Within r²SCAN, intrinsic part, bands filled at 300 K, orthorhombic ScTe₅ in Cmcm is found to have a spin Hall conductivity in r2SCAN of 59 ħ/e S/cm. zinc-blende gallium bismide was studied in r²SCAN, intrinsic part, bands filled at 300 K, where its spin Hall conductivity in r2SCAN equals 14 ħ/e S/cm and its spin Hall conductivity in r2SCAN with the spin along its own flow equals 0 ħ/e S/cm. hexagonal WRh₅ in P6̄2m was studied in r²SCAN, intrinsic part, bands filled at 300 K, where its spin Hall conductivity in r2SCAN equals 570 ħ/e S/cm and its spin Hall conductivity in r2SCAN with the spin along its own flow equals 542 ħ/e S/cm. tetragonal Hf₃Si₂ in P4/mbm was studied in r²SCAN, intrinsic part, bands filled at 300 K, where its spin Hall conductivity in r2SCAN equals -300 ħ/e S/cm.